Calculated properties

compound & case & theory & remark & result \\
\hline
amorphous Si$_{3}$N$_{4}$ surface terminated with 4.3 NH$_{2}$ and 4.3 NH per nm² & etch step (*N)2(*NH)Si(NH2) + HF(g) + NH3(g) → (*N)2(*NH)SiF + NH3(g) + NH3(g) (HF replacing NH2, with NH3 as the proton's relay), initial coordination shell of the reacting Si: 4 N at 1.71, 1.71, 1.81 and 1.85 Å, scissile bond 1.71 Å, supercell area 1.16 nm² & HSE06-D3(BJ)//r2SCAN+rVV10 & its edge-sharing tetrahedra may be unusually reactive; one patch of a glass that a learned potential made; one site of one small amorphous model; the surface is metastable, as it has a lower form & calculated thin-slab band gap including surface states after the reaction step and removal of any gaseous product 4.68 eV; highest occupied eigenvalue of the reacted slab, referenced to the vacuum level, with no gas-phase products present -5.50 eV; lowest unoccupied energy level of the slab relative to vacuum after the reaction step and removal of any gaseous product -0.82 eV \\
hydroxylated (0001) surface of α-quartz SiO$_{2}$ with 9.7 geminal Si-OH groups per nm² & etch step (*O)SiCl3 + HF(g) → *OH + SiCl3F(g) (HF breaking the last Si-O back bond; once the site has reacted with 1 HCl), supercell cross-section 1.44 nm² & HSE06-D3(BJ)//r2SCAN+rVV10 & - & calculated E$_{gap}$ (thin slab, incl. surface states, before reaction) 7.47 eV; pre-reaction highest occupied energy level of the slab with respect to vacuum -8.95 eV; position of the slab's lowest empty level prior to reaction, with the vacuum level set to zero -1.47 eV; calculated electronic band gap of the thin slab in the transition structure, with surface states included 7.00 eV; calculated thin-slab band gap including surface states after the reaction step and removal of any gaseous product 7.42 eV; highest occupied eigenvalue of the reacted slab, referenced to the vacuum level, with no gas-phase products present -9.07 eV \\
(2×1) Ge(100) with one chlorine atom chemisorbed on each atom of the surface dimers & etch step (*Ge)2(*GeCl)GeCl + H2O(g) → (*Ge)2(*GeCl)Ge(OH) + HCl(g) (H2O replacing Cl), supercell cross-section 1.28 nm² & HSE06-D3(BJ)//r2SCAN+rVV10 & its k-points omit Γ, so the gap may be too wide & calculated E$_{gap}$ (thin slab, incl. surface states, before reaction) 1.69 eV; pre-reaction highest occupied energy level of the slab with respect to vacuum -6.68 eV; position of the slab's lowest empty level prior to reaction, with the vacuum level set to zero -5.00 eV; calculated thin-slab band gap including surface states after the reaction step and removal of any gaseous product 1.69 eV; highest occupied eigenvalue of the reacted slab, referenced to the vacuum level, with no gas-phase products present -6.54 eV; lowest unoccupied energy level of the slab relative to vacuum after the reaction step and removal of any gaseous product -4.85 eV \\
clean (101) face of anatase-phase TiO$_{2}$ & etch step SOCl2(g) → Cl (on 1 Ti) + SOCl (on 1 O and 1 Ti) (SOCl2 breaking its S-Cl bond), supercell cross-section 1.16 nm² & HSE06-D3(BJ)//r2SCAN+rVV10 & - & calculated E$_{gap}$ (thin slab, incl. surface states, before reaction) 4.04 eV; pre-reaction highest occupied energy level of the slab with respect to vacuum -8.58 eV; position of the slab's lowest empty level prior to reaction, with the vacuum level set to zero -4.54 eV; calculated electronic band gap of the thin slab in the transition structure, with surface states included 3.40 eV; calculated electronic gap of the thin slab model with surface-bound products, counting surface states 3.45 eV \\
Si(110):H (1 H per top Si) & etch step (*Si)(*SiH)2SiH + HF(g) + H2O(g) → (*SiH)2SiHF + *SiH + H2O(g) (HF breaking the Si-Si back bond, with H2O as the proton's relay), supercell cross-section 1.25 nm² & r2SCAN+rVV10 & its k-points omit Γ, so the gap may be too wide & calculated E$_{gap}$ (thin slab, incl. surface states, before reaction) 2.07 eV; calculated thin-slab band gap including surface states after the reaction step and removal of any gaseous product 2.11 eV \\
hydroxylated monoclinic ZrO2(001), with 7.5 bridging OH per nm² & etch step *Zr + *OH + HCl(g) → *Zr-Cl + H2O(g) (HCl turning OH into H2O), supercell cross-section 1.07 nm² & r2SCAN+rVV10 & - & calculated E$_{gap}$ (thin slab, incl. surface states, before reaction) 4.39 eV; calculated thin-slab band gap including surface states after the reaction step and removal of any gaseous product 3.80 eV \\
amorphous Si$_{2}$N$_{2}$O with 1.7 × 10¹⁴ NH$_{2}$/cm², 3.4 × 10¹⁴ OH/cm² and 3.4 × 10¹⁴ NH/cm² & etch step (*NH)(*O)SiF2 + HF(g) + HF(g) → (*O)SiF3···*NH2 + HF(g) (HF adding across the Si-N back bond, with a second HF as the proton's relay; once the site has reacted with 1 HF), initial-state bond distances at the Si site: 1.58 and 1.60 Å to F, 1.62 Å to O, 1.68 Å to N, surface cell of 1.18 nm² & HSE06-D3(BJ)//r2SCAN+rVV10 & its edge-sharing tetrahedra may be unusually reactive; one patch of a glass that a learned potential made; one site of one small amorphous model; the surface is metastable, as it has a lower form & calculated thin-slab band gap including surface states after the reaction step and removal of any gaseous product 5.24 eV; highest occupied eigenvalue of the reacted slab, referenced to the vacuum level, with no gas-phase products present -6.66 eV; lowest unoccupied energy level of the slab relative to vacuum after the reaction step and removal of any gaseous product -1.43 eV \\
otherwise clean Si(001)-2×1 & reaction F* + H* → HF(g) (recombinative desorption) at the two atoms of one dimer (Si-F and Ge-H), 2.36 nm² cell & HSE06-D3(BJ)//r2SCAN+rVV10 & its k-points omit Γ, so the gap may be too wide & calculated energy gap of the unreacted thin slab including surface states 1.00 eV; vacuum-aligned highest occupied eigenvalue of the initial slab -5.56 eV; slab ε$_{LUMO}$ referenced to the vacuum level (before reaction) -4.56 eV; calculated thin-slab band gap with surface states for the activated complex 1.00 eV; calculated thin-slab band gap including surface states after the reaction and removal of any gaseous product 0.95 eV; E$_{HOMO}$ (slab, vs. vacuum, after reaction, any gas product removed) -5.48 eV \\
bare MgO(100) & etch step *MgBr + HBr(g) → *MgBr-Br + H (on 1 O) (HBr splitting its H-Br bond; once the site has reacted with 1 HBr), 1.41 nm² cell & r2SCAN+rVV10 & - & calculated E$_{gap}$ (thin slab, incl. surface states, before reaction) 3.89 eV \\
AlN(10-10) surface with one terminal Al-F bond per top-layer Al and one terminal N-H bond per top-layer N & etch step *AlF + *NH + HF(g) + HF(g) → *AlF-F + *NH-H + HF(g) (HF splitting its H-F bond over AlF and NH, with a second HF as the proton's relay), supercell cross-section 0.93 nm² & r2SCAN+rVV10 & - & calculated E$_{gap}$ (thin slab, incl. surface states, before reaction) 5.27 eV; calculated electronic band gap of the thin slab in the transition structure, with surface states included 5.22 eV; calculated thin-slab band gap including surface states after the reaction step and removal of any gaseous product 5.23 eV \\
fluorinated α-Al2O3(1-102), with 8.2 terminal F and 8.2 bridging F per nm² & etch step *AlF3 + HF(g) → *AlF3-F + H (on 1 O) (HF splitting its H-F bond), supercell cross-section 1.22 nm² & r2SCAN+rVV10 & the surface is metastable, as it has a lower form & calculated E$_{gap}$ (thin slab, incl. surface states, before reaction) 6.23 eV \\
clean Si(001)-2×1, strained by +1.5% in its plane & neutral C atom on Si's site, slab area 2.44 nm² per cell & HSE06-D3(BJ)//r2SCAN+rVV10 & its k-points omit Γ, so the gap may be too wide & calculated gap of the thin slab with its surface states (with C in the top atomic layer) 0.78 eV; highest occupied level of the slab (with C in the top atomic layer, relative to vacuum) -5.34 eV; lowest unoccupied level of the slab (with C in the top atomic layer, relative to vacuum) -4.56 eV; calculated gap of the thin slab with its surface states (with C in the second atomic layer) 0.64 eV; highest occupied level of the slab (with C in the second atomic layer, relative to vacuum) -5.36 eV; lowest unoccupied level of the slab (with C in the second atomic layer, relative to vacuum) -4.72 eV \\